* NiSi₂, open ledge with line direction [112̄] on the (111)-oriented surface, fluorite structure, unreconstructed, terraces terminated by a complete Si-Ni-Si trilayer, single-layer step, from vicinal (132) with terrace width 7.6 Å, third most stable edge termination in PBEsol at mid-range chemical potentials, lowest-coordinated atom 4-fold Ni, Si deficit of 1 per period relative to bulk plus terraces: r2SCAN+rVV10 on rescaled PBEsol geometries (remark: rough, as it depends on the slab's thickness; such dipoles came out smaller than the few measured ones) step dipole moment per period (positive if it lowers the work function) 0.036 D
* Cu [Fm-3m], step along [011] on the (100) surface, unreconstructed, one layer high, from the vicinal (11 -1 1) surface with terraces 13.9 Å wide: LDA on rescaled PBEsol geometries (remark: such dipoles came out smaller than the few measured ones) step dipole moment per period (positive if it lowers the work function) 0.033 D